DFT results

Calculations on diphosphorus triselenide [C2/m] with optB86b-vdW (remark: doubtful: it includes the strain energy of another functional's geometry) yield a ΔHf of 0.00 eV/atom. With LAK, we obtain for ordered Sc0.5Al0.5N [Pmmn] (remark: doubtful: it includes the strain energy of another functional's geometry) a ΔHf of -1.62 eV/atom.